DFT results

Crystal, Space group, Case, Method, Result
luzonite-type Ga₀.₇₅Al₀.₂₅As, -, "Re_Ga, an ordered alloy", HSE06, highest stable charge 1 e
hafnium orthosilicate, #141, K_Si, HSE06, highest stable charge 3 e; lowest stable charge -3 e